Formula & Space group & Method & Result \\
\hline
CoRh₅Ir₂ & I4/mmm & r2SCAN meta-GGA & largest magnetic moment from the spin density integrated over an atomic sphere 2.18 Bohr magnetons \\
TaCrPt₂ & P4/mmm & r2SCAN meta-GGA & C_abs/V of a small sphere in water (400–700 nm) 9.5 μm²/μm³; C_abs/V of a small sphere in water (700–1350 nm) 4.9 μm²/μm³ \\
Cr₂Co₅Ni₄ & C2/m & r2SCAN meta-GGA & plasma frequency 2.66 eV; rms band velocity at the Fermi level 1.85 ×10⁵ m/s; interconnect figure of merit ρλ 15.2 ×10⁻¹⁶ Ω m²; ωp,min 2.41 eV; maximum plasma energy ħω_p 2.98 eV; resistivity–mean free path product along the best axis 11.7 ×10⁻¹⁶ Ω m² \\
C₃₄H₁₈O₂ & C2 & r2SCAN+rVV10 & 2p-projected electron count per C site in the occupied bands 2.7; centroid of the occupied C 2p PDOS (E_VBM = 0) -4.87 eV; 1s-projected electron count per H site in the occupied bands 0.7; centroid of the occupied H 1s PDOS (E_VBM = 0) -5.90 eV; 2p-projected electron count per O site in the occupied bands 4.6; centroid of the occupied O 2p PDOS (E_VBM = 0) -3.79 eV \\
ZnMnTeSe & R3m & HSE06 hybrid DFT & calculated lowest direct bandgap 2.65 eV; calculated Eg (with SOC) 2.42 eV \\
KLi3Ca4Cl12 & Im-3 & r2SCAN+rVV10 & mean atoms-in-molecules (AIM) charge on K 0.89 e; mean atoms-in-molecules (AIM) charge on Li 0.92 e; mean atoms-in-molecules (AIM) charge on Ca 1.60 e; mean atoms-in-molecules (AIM) charge on Cl -0.84 e \\
HgCrNpO₆ & C2/c & r2SCAN+U & dNN(Cr–O) 1.84 angstrom; dNN(Np–O) 1.98 angstrom; dNN(Hg–O) 2.06 angstrom \\
LiTl₂CuTe₂ & Ibam & r2SCAN+rVV10 & dNN(Cu–Te) 2.69 angstrom; dNN(Li–Te) 2.79 angstrom; dNN(Tl–Te) 3.34 angstrom \\
PN₄H₈At & P4/nbm & r2SCAN+rVV10 & valence-band separation Ev1 − Ev2 0.00 eV \\
Sr₂YFeO₅ & Cmc2₁ & r2SCAN+U shifted to the HSE06 gap & static index of refraction (electronic only) 1.93; electronic dielectric constant 3.72; RI at 589 nm 1.97; birefringence Δn at long wavelengths 0.027; 589 nm birefringence 0.028; Abbe number 30 \\
NbPtGa & P6₃/mmc & r2SCAN meta-GGA & absorptive part of the interband relative permittivity at 0.5 eV 39; absorptive part of the interband relative permittivity at 0.75 eV 33; absorptive part of the interband relative permittivity at 1 eV 35; absorptive part of the interband relative permittivity at 1.25 eV 40; absorptive part of the interband relative permittivity at 1.5 eV 28; absorptive part of the interband relative permittivity at 2 eV 18 \\
Cs₃Pb₂MgBr₉ & P3̄m1 & r2SCAN+rVV10 & cell volume per atom 36.9 Å^3/atom \\
HfTaCo₂H₆ & Amm2 & r2SCAN meta-GGA & ⟨V_Bader⟩(Hf) 11.9 Å3; ⟨V_Bader⟩(Ta) 12.4 Å3; ⟨V_Bader⟩(Co) 11.4 Å3; ⟨V_Bader⟩(H) 4.3 Å3 \\
La₃RuC₄ & C2/m & r2SCAN meta-GGA & hyperbolic bandwidth 0.00 eV; average interband ε₂ between 800 and 2500 nm 32 \\
Sr4Bi2N & Cmmm & r2SCAN+rVV10 & average interband ε₂ between 800 and 2500 nm 6.7 \\
LaY₂P₃ & P3̄m1 & r2SCAN meta-GGA & 5d-projected electron count per La site in the occupied bands 2.0; 4f-projected electron count per La site in the occupied bands 0.2; occupied La 4f band center relative to the Fermi level -1.41 eV; 4d-projected electron count per Y site in the occupied bands 1.9; 3p-projected electron count per P site in the occupied bands 4.0; occupied P 3p band center relative to the Fermi level -1.92 eV \\